Computed values

r²SCAN predicts that a Ga atom (bonded to 4 O at 1.85 to 1.87 Å) in amorphous gallium-zinc oxide (5:1 Ga:Zn) (sample 5, generated by quenching, no defect introduced) (remark: such values missed their lab check; a learned potential made the glass) has a ⁷¹Ga quadrupolar coupling constant C_Q of -17.1 MHz and a η (EFG) of 0.43.